DFT results

amorphous oxide of In and Zn in the atomic ratio 1:3, O atom (bonded to 1 In and 2 Zn; 1.99 Å from the defect) at interstitial H (charge -1; as a hydroxyl; nearest metals Zn at 2.4 Å, Zn at 2.9 Å, In at 2.9 Å, Zn at 2.9 Å and In at 3.0 Å) by LAK on r²SCAN geometries (remark: such values missed their lab check; a learned potential made the glass; it may ionize in a larger cell; metals trap two of the electrons, and in HSE06 such forms are almost never as stable as charge +1; includes a lasting rearrangement of the glass) => ¹⁷O quadrupolar coupling constant C_Q 3.67 MHz
amorphous oxide of In and Zn in the atomic ratio 1:1, O atom (bonded to 3 In and 2 Zn; to 3 In and 1 Zn without the defect; 3.66 Å from the defect) at interstitial H (charge +1; as a hydroxyl; nearest metals Zn at 2.5 Å, Zn at 2.5 Å, Zn at 2.5 Å, In at 2.7 Å and In at 2.8 Å) by LAK on r²SCAN geometries (remark: such values missed their lab check; a learned potential made the glass; includes a lasting rearrangement of the glass) => ¹⁷O quadrupolar coupling constant C_Q 2.42 MHz
amorphous oxide of In and Zn in the atomic ratio 1:2, O atom (bonded to 2 In and 2 Zn at 1.99 to 2.34 Å), defect-free, quenched sample 7 by r²SCAN with semicore states (remark: such values missed their lab check; a learned potential made the glass) => ¹⁷O quadrupolar coupling constant C_Q 3.58 MHz
amorphous Ga-Zn oxide (Ga:Zn = 1:1), O atom (bonded to 1 Ga and 3 Zn at 1.85 to 2.12 Å), defect-free, quenched sample 7 by LAK on r²SCAN geometries (remark: such values missed their lab check; a learned potential made the glass) => ¹⁷O quadrupolar coupling constant C_Q 2.91 MHz